Simulation summary

zinc-blende gallium(III) arsenide (F-43m), Mn replacing Ga (MnGa), charge 0, spin 2, about C3v symmetry, nucleus: As with 4 Ga at 2.44 to 2.45 Å, 6.21 Å from the atom with the most spin, mean of 6 alike by HSE -> quadrupole coupling eQVzz/h of ⁷⁵As -6.66 MHz, field-gradient asymmetry η 0.23, net spin on the atom (in its Voronoi cell) 0.002 electrons, net s spin on the atom (in its PAW sphere) 0.001 electrons